According to DFT (PBEsol), ordered SbTeSe0.25S0.75 in P1, #1 has a Hill shear modulus of 11.95 GPa, a polycrystalline Young's modulus (Hill) of 30.52 GPa, an ω_max(Γ) of the simulation cell of 311.8 cm⁻¹, a mixing energy relative to SbTeSe and SbTeS in the C2/m structure of 1.823 meV/atom, a Poisson's ratio (Voigt–Reuss–Hill average) of 0.278 and a longitudinal sound velocity v_l (polycrystalline) of 2.601 km s⁻¹.
According to SevenNet-0 (machine-learned potential), ordered CsRu2As1.5P0.5 in Amm2, #38 has a Hill shear modulus of 17.04 GPa, a polycrystalline Young's modulus (Hill) of 44.66 GPa, an ω_max(Γ) of the simulation cell of 307.5 cm⁻¹, a mixing energy relative to CsRu2As2 and CsRu2P2 in the I4/mmm structure of 8.719 meV/atom, a Poisson's ratio (Voigt–Reuss–Hill average) of 0.311 and a longitudinal sound velocity v_l (polycrystalline) of 3.151 km s⁻¹.
At the PET-OMat-S (machine-learned potential) level, Co2NiPt3Si6 in Pm, #6 shows a Hill shear modulus of 66.70 GPa, a polycrystalline Young's modulus (Hill) of 178.8 GPa, an ω_max(Γ) of the simulation cell of 426.6 cm⁻¹, a mixing energy relative to CoNi2Si3 and CoPt2Si3 in the P21/m structure of 11.27 meV/atom, a Poisson's ratio (Voigt–Reuss–Hill average) of 0.340 and a longitudinal sound velocity v_l (polycrystalline) of 5.297 km s⁻¹.
According to MACE-MPA-0 (machine-learned potential), Rb2Cd2OSeS in P-1 has a Hill shear modulus of 11.55 GPa, a polycrystalline Young's modulus (Hill) of 29.57 GPa, an ω_max(Γ) of the simulation cell of 513.0 cm⁻¹, a mixing energy relative to Rb2Cd2OSe2 and Rb2Cd2OS2 in the C2/m structure of -0.599 meV/atom, a Poisson's ratio (Voigt–Reuss–Hill average) of 0.280 and a longitudinal sound velocity v_l (polycrystalline) of 2.891 km s⁻¹.
According to Stillinger-Weber (force field), CdZn2STe2 in I-4m2, #119 has a Hill shear modulus of 24.57 GPa, a polycrystalline Young's modulus (Hill) of 65.22 GPa, an elastic stiffness constant C11 of 94.12 GPa, an elastic stiffness constant C12 of 42.90 GPa, an elastic stiffness constant C13 of 51.50 GPa and an elastic stiffness constant C33 of 86.33 GPa.
According to PET-OMat-S (machine-learned potential), Sr2AuN in R3m, #160 has a Hill shear modulus of 23.14 GPa, a polycrystalline Young's modulus (Hill) of 58.76 GPa, an elastic stiffness constant C11 of 69.45 GPa, an elastic stiffness constant C12 of 27.79 GPa, an elastic stiffness constant C13 of 25.95 GPa and an elastic stiffness constant C33 of 85.22 GPa.
At the PET-OMAD-S (machine-learned potential) level, CsK5S6 in Amm2, #38 shows a Hill shear modulus of 9.84 GPa, a polycrystalline Young's modulus (Hill) of 25.07 GPa, an ω_max(Γ) of the simulation cell of 473.9 cm⁻¹, a mixing energy relative to KS and CsS in the P-62m structure of 4.115 meV/atom, a Poisson's ratio (Voigt–Reuss–Hill average) of 0.275 and a longitudinal sound velocity v_l (polycrystalline) of 3.687 km s⁻¹.
At the PET-MAD-S 1.6 (machine-learned potential) level, NbMoRuC in P-6m2, #187 shows a Hill shear modulus of 103.5 GPa, a polycrystalline Young's modulus (Hill) of 274.0 GPa, an elastic stiffness constant C11 of 430.1 GPa, an elastic stiffness constant C12 of 135.1 GPa, an elastic stiffness constant C13 of 183.9 GPa and an elastic stiffness constant C33 of 483.6 GPa.
According to PET-OMAD-S (machine-learned potential), Ag5Se2S in Imm2, #44 has a Hill shear modulus of 11.89 GPa, a polycrystalline Young's modulus (Hill) of 32.89 GPa, a Poisson's ratio (Voigt–Reuss–Hill average) of 0.383, a longitudinal sound velocity v_l (polycrystalline) of 2.926 km s⁻¹, a polycrystalline transverse sound velocity of 1.272 km s⁻¹ and a Θ_D (elastic) of 156.0 K.
At the PET-OMAD-S (machine-learned potential) level, WMo3P6SbAs in Cm shows a Hill shear modulus of 99.14 GPa, a polycrystalline Young's modulus (Hill) of 248.6 GPa, an ω_max(Γ) of the simulation cell of 466.0 cm⁻¹, a mixing energy relative to WMo3P6As2 and WMo3P6Sb2 in the Cm structure of 1.097 meV/atom, a Poisson's ratio (Voigt–Reuss–Hill average) of 0.254 and a longitudinal sound velocity v_l (polycrystalline) of 6.270 km s⁻¹.
According to PET-OMAD-S (machine-learned potential), Hf2ZrN4 in Cmcm has a Hill shear modulus of 136.8 GPa, a polycrystalline Young's modulus (Hill) of 345.5 GPa, a Poisson's ratio (Voigt–Reuss–Hill average) of 0.263, a longitudinal sound velocity v_l (polycrystalline) of 6.454 km s⁻¹, a polycrystalline transverse sound velocity of 3.661 km s⁻¹ and a Θ_D (elastic) of 533.6 K.
At the DFT (PBEsol) level, Mg3RuRh2Sn3 in P-62m, #189 shows a Hill shear modulus of 48.39 GPa, a polycrystalline Young's modulus (Hill) of 127.3 GPa, an elastic stiffness constant C11 of 202.5 GPa, an elastic stiffness constant C12 of 109.3 GPa, an elastic stiffness constant C13 of 75.00 GPa and an elastic stiffness constant C33 of 140.2 GPa.
According to SevenNet-0 (machine-learned potential), Ti2CoNi2Si4 in P3m1 has a Hill shear modulus of 15.02 GPa, a polycrystalline Young's modulus (Hill) of 43.62 GPa, an elastic stiffness constant C11 of 211.0 GPa, an elastic stiffness constant C12 of 128.1 GPa, an elastic stiffness constant C13 of 119.7 GPa and an elastic stiffness constant C33 of 203.3 GPa.
According to PET-OMat-S (machine-learned potential), Ba5ZnCd5 in Amm2, #38 has a Hill shear modulus of 6.06 GPa, a polycrystalline Young's modulus (Hill) of 16.48 GPa, an ω_max(Γ) of the simulation cell of 131.2 cm⁻¹, a mixing energy relative to Ba5Zn6 and Ba5Cd6 in the P-6m2 structure of 2.570 meV/atom, a Poisson's ratio (Voigt–Reuss–Hill average) of 0.360 and a longitudinal sound velocity v_l (polycrystalline) of 2.262 km s⁻¹.
At the MACE-MPA-0 (machine-learned potential) level, Hf4Mn2FeCo5 in C2/m shows a Hill shear modulus of 66.22 GPa, a polycrystalline Young's modulus (Hill) of 175.5 GPa, an ω_max(Γ) of the simulation cell of 309.1 cm⁻¹, a mixing energy relative to Hf2MnCo3 and Hf2MnFe3 in the R-3m structure of 2.326 meV/atom, a Poisson's ratio (Voigt–Reuss–Hill average) of 0.325 and a longitudinal sound velocity v_l (polycrystalline) of 4.676 km s⁻¹.
According to MACE-MPA-0 (machine-learned potential), Ti2NbVPt12 in I4/mmm, #139 has a Hill shear modulus of 107.6 GPa, a polycrystalline Young's modulus (Hill) of 282.4 GPa, an ω_max(Γ) of the simulation cell of 239.9 cm⁻¹, a mixing energy relative to TiVPt6 and TiNbPt6 in the P4/mmm structure of -4.466 meV/atom, a Poisson's ratio (Voigt–Reuss–Hill average) of 0.312 and a longitudinal sound velocity v_l (polycrystalline) of 4.768 km s⁻¹.